DFT results

| formula | space group | system | method | E_form [eV atom⁻¹] |
|---|---|---|---|---|
| PbSc2O2 | #139 | - | r2SCAN meta-GGA | -2.68 |
| Ti5Sn5O14 | #1 | - | DFT (PBEsol) | -2.24 |
| La12Ag3InGe4S28 | #143 | - | r2SCANh | -1.78 |
| Ti5CuSb2 | I4/mcm | - | r2SCAN meta-GGA | -0.45 |
| Pt5HgP | #123 | - | r2SCAN meta-GGA | -0.25 |
| Cu2CdIn2Se5 | #8 | - | r2SCANh | -0.64 |
| Ta3Zn3C | Fd-3m | - | r2SCAN meta-GGA | -0.39 |
| AgTa3O8 | Ibam | - | r2SCAN meta-GGA | -2.73 |
| Y2Si3 | #44 | - | r2SCAN meta-GGA | -0.67 |
| NbFeB3 | Cmcm | - | r2SCAN meta-GGA | -0.55 |
| YRuGa3 | #221 | - | r2SCAN+rVV10 | -0.64 |
| YSb3Te6 | R-3m | - | r2SCAN+rVV10 | -0.50 |
| tetragonal spinel copper manganite | - | - | r2SCAN meta-GGA | -1.71 |
| Mn2AlSi | #139 | - | r2SCAN meta-GGA | -0.31 |
| Cr2GeO5 | #63 | - | HSE06 hybrid DFT | -2.03 |
| Ba2Cr2Ti4O13 | #12 | - | r2SCAN+U | -3.15 |
| BaMg10Al2 | #69 | - | r2SCAN meta-GGA | -0.07 |
| antiperovskite Sr3GeO | #62 | - | HSE06 hybrid DFT | -1.46 |
| ThTl3 | #221 | - | r2SCAN meta-GGA | -0.23 |
| Ga7Al(BF4)8 | #121 | - | r2SCAN meta-GGA | -2.59 |
| Ba7MgW8O32 | #1 | spin-restricted | B3LYP | -2.85 |
| SrV2O5 | Pmmn | - | HSE06 hybrid DFT | -2.87 |
| SmAu2Zn9 | I41/amd | - | r2SCAN meta-GGA | -0.33 |
| Cd3Te2S | #156 | - | r2SCAN+rVV10 | -0.56 |